Calculated properties

## Ag4Al3 (I4mm), Sn_Al defect (site 3 of 3), 1 in 15
r2SCAN meta-GGA results
lattice parameter a: 2.872 Å
unit-cell edge length c: 28.69 Å
mean dopant-site bond length (CN = 12): 2.957 Å
change in average atomic volume: 1.673 %

## ordered CuIn0.5Al0.5Te2 (I-42m), Ag_Cu defect, 10% Ag
HSE06 hybrid DFT results
lattice parameter a: 6.159 Å
unit-cell edge length c: 12.38 Å
mean dopant-site bond length (CN = 4): 2.764 Å
change in average atomic volume: 1.079 %

## Mg4Cd4S2AsTe5 (C2), far pair
r2SCAN meta-GGA results
lattice parameter a: 12.72 Å
b-axis length: 12.70 Å
unit-cell edge length c: 13.69 Å
minimum As–As separation: 7.556 Å

## Zr2TiMoC4 (C2/m)
r2SCAN meta-GGA results
lattice parameter a: 10.60 Å
b-axis length: 3.194 Å
unit-cell edge length c: 5.532 Å

## Ba3Pt7B2 (C2/m), Ga_B defect, 1 in 6
r2SCAN meta-GGA results
lattice parameter a: 9.919 Å
b-axis length: 5.733 Å
unit-cell edge length c: 8.652 Å
mean dopant-site bond length (CN = 6): 2.448 Å
change in average atomic volume: 2.182 %

## Cs2Co3S4 (C2/m)
HSE06 hybrid DFT results
lattice parameter a: 12.86 Å
b-axis length: 14.05 Å
unit-cell edge length c: 5.830 Å

## Sr2AuGe3 (Fmmm), Ga_Ge defect (site 2 of 2), 1 in 12
r2SCAN meta-GGA results
lattice parameter a: 8.666 Å
b-axis length: 9.254 Å
unit-cell edge length c: 15.00 Å
mean dopant-site bond length (CN = 3): 2.461 Å
change in average atomic volume: 0.089 %

## TiTa2WN4 (P3m1), Sb substituting for Ta (site 2 of 2), 12.5% Sb
r2SCAN meta-GGA results
lattice parameter a: 2.907 Å
unit-cell edge length c: 11.47 Å
mean dopant-site bond length (CN = 6): 2.365 Å
change in average atomic volume: 1.355 %